DFT results

compound & symmetry & method & theoretical minimum direct band gap [eV] & hole effective mass m$_{h}$* harmonically averaged over directions [mₑ] \\
\hline
YTlSeTe & P$\bar{6}$m2, no. 187 & hybrid DFT (HSE06) & 2.544 & 0.248 \\